DFT results

harmonic transition-state theory on RPBE//rev-vdW-DF2 run on the reaction Al(C2H5)3* → Al(C2H5)2* + C2H5* on Al/Sc-terminated Al3Sc(111) precovered with 10.3 Sc per nm², 1.16 nm² cell (remark: the surface itself rearranges; the saddle has no imaginary mode on a rigid slab; the program warned about an electronic state; may be too fast, as any rise to the separated fragments isn't counted) finished: log10 of the forward rate constant in s⁻¹ (200 °C) = 9.9, log10 of the forward rate constant in s⁻¹ (300 °C) = 10.7, log10 of the forward rate constant in s⁻¹ (400 °C) = 11.2
harmonic transition-state theory on optB88-vdW//rev-vdW-DF2 run on reaction Co(iPr-amd)2* → Co(iPr-amd)* + iPr-amd* on Si-terminated CoSi2(111), iPr-amd: N,N'-diisopropylacetamidinate (remark: the same calculation in rev-vdW-DF2 missed its lab check on barriers; the barrier may be far too high, as the path may not begin at the reactant's lowest pose; DFT didn't follow the whole path) finished: log10 of the forward rate constant in s⁻¹ (200 °C) = 2.8, log10 of the forward rate constant in s⁻¹ (300 °C) = 4.7, log10 of the forward rate constant in s⁻¹ (400 °C) = 6.0, log10 of the backward rate constant in s⁻¹ (300 °C, per site at unit coverages) = -16.7, log10 of the reaction probability per collision from the gas (300 °C) = 0.0
harmonic transition-state theory on rev-vdW-DF2 run on the reaction MoCp2Cl2* + BH2* → MoCp2Cl* + BH2Cl* on Mo(110) (remark: this method missed its lab check on barriers; the barrier may be far too high, as the path may not begin at the reactant's lowest pose) finished: log10 of the forward rate constant in s⁻¹ (200 °C, per site at unit coverages) = -6.2, log10 of the forward rate constant in s⁻¹ (300 °C, per site at unit coverages) = -2.9, log10 of the forward rate constant in s⁻¹ (400 °C, per site at unit coverages) = -0.6, log10 of the backward rate constant in s⁻¹ (300 °C, per site at unit coverages) = -22.5
harmonic transition-state theory on rev-vdW-DF2 run on step in which adsorbed CH₂CHCH and adsorbed O react to give adsorbed CHCHCH and adsorbed OH on Co(0001) (remark: this method missed its lab check on barriers) finished: log10 of the forward rate constant in s⁻¹ (200 °C, per site at unit coverages) = 2.6, log10 of the forward rate constant in s⁻¹ (300 °C, per site at unit coverages) = 4.5, log10 of the forward rate constant in s⁻¹ (400 °C, per site at unit coverages) = 5.8, log10 of the backward rate constant in s⁻¹ (300 °C, per site at unit coverages) = 5.9
harmonic transition-state theory on RPBE//rev-vdW-DF2 run on the reaction Al(CH3)Br2* → Al(CH3)Br* + Br* on Al-terminated Al3Ta(110) finished: log10 of the forward rate constant in s⁻¹ (200 °C) = 9.1, log10 of the forward rate constant in s⁻¹ (300 °C) = 9.7, log10 of the forward rate constant in s⁻¹ (400 °C) = 10.1, log10 of the backward rate constant in s⁻¹ (300 °C, per site at unit coverages) = 11.5, log10 of the reaction probability per collision from the gas (300 °C) = 0.0
harmonic transition-state theory on RPBE//rev-vdW-DF2 run on decomposition of SiH₂F* into SiHF* and H* over Si/Ti-terminated TiSi₂(131) in the C54 phase (lattice constants ordered a < b < c) finished: log10 of the forward rate constant in s⁻¹ (200 °C) = 7.8, log10 of the forward rate constant in s⁻¹ (300 °C) = 8.8, log10 of the forward rate constant in s⁻¹ (400 °C) = 9.5, log10 of the backward rate constant in s⁻¹ (300 °C, per site at unit coverages) = 9.5
harmonic transition-state theory on RPBE//rev-vdW-DF2 run on reaction Ni(Me-amd)* → Ni(CH3NC(CH2)NCH3)* + H* on Si-terminated NiSi2(111), Me-amd: N,N'-dimethylacetamidinate finished: log10 of the forward rate constant in s⁻¹ (200 °C) = -4.9, log10 of the forward rate constant in s⁻¹ (300 °C) = -2.0, log10 of the forward rate constant in s⁻¹ (400 °C) = 0.1, log10 of the backward rate constant in s⁻¹ (300 °C, per site at unit coverages) = 8.7
harmonic transition-state theory on RPBE//rev-vdW-DF2 run on the reaction Ru(C2H4)Cp(CO)2* → RuCp(CO)2* + C2H4* on Ru(10-11) (remark: a ligand is bound by another atom than usual; DFT didn't follow the whole path) finished: log10 of the forward rate constant in s⁻¹ (200 °C) = 4.8, log10 of the forward rate constant in s⁻¹ (300 °C) = 6.2, log10 of the forward rate constant in s⁻¹ (400 °C) = 7.2
harmonic transition-state theory on r2SCAN+rVV10//rev-vdW-DF2 run on reaction dmap* + H2O* → Hdmap* + OH* on Ni(111), Hdmap: 1-dimethylamino-2-propanol, dmap: 1-dimethylamino-2-propoxide (remark: the same calculation in rev-vdW-DF2 missed its lab check on barriers) finished: log10 of the forward rate constant in s⁻¹ (200 °C, per site at unit coverages) = 5.7, log10 of the forward rate constant in s⁻¹ (300 °C, per site at unit coverages) = 6.7, log10 of the forward rate constant in s⁻¹ (400 °C, per site at unit coverages) = 7.3, log10 of the backward rate constant in s⁻¹ (300 °C, per site at unit coverages) = 11.4
harmonic transition-state theory on RPBE//rev-vdW-DF2 run on reaction Ta(NH2)* → Ta* + NH2* on N-terminated ε-TaN(10-11) finished: log10 of the forward rate constant in s⁻¹ (200 °C) = 2.3, log10 of the forward rate constant in s⁻¹ (300 °C) = 4.2, log10 of the forward rate constant in s⁻¹ (400 °C) = 5.5, log10 of the backward rate constant in s⁻¹ (300 °C, per site at unit coverages) = 6.4
harmonic transition-state theory on r2SCAN+rVV10//rev-vdW-DF2 run on the reaction O2* → 2 O* on Ir(111) precovered with 2.9 PF3 per nm², 1.03 nm² cell (remark: the same calculation in rev-vdW-DF2 missed its lab check on clean surfaces' barriers) finished: log10 of the forward rate constant in s⁻¹ (200 °C) = 10.8, log10 of the forward rate constant in s⁻¹ (300 °C) = 11.2, log10 of the forward rate constant in s⁻¹ (400 °C) = 11.5, log10 of the backward rate constant in s⁻¹ (300 °C, per site at unit coverages) = -9.9
harmonic transition-state theory on r2SCAN+rVV10//rev-vdW-DF2 run on loss of one H atom from adsorbed CH₃CCH₂ to the surface, forming CH₂CCH₂* and H*, on Al-terminated CuAl₂(001) (θ phase) (remark: the same calculation in rev-vdW-DF2 missed its lab check on barriers) finished: log10 of the forward rate constant in s⁻¹ (200 °C) = -2.1, log10 of the forward rate constant in s⁻¹ (300 °C) = 0.6, log10 of the forward rate constant in s⁻¹ (400 °C) = 2.4, log10 of the backward rate constant in s⁻¹ (300 °C, per site at unit coverages) = 3.6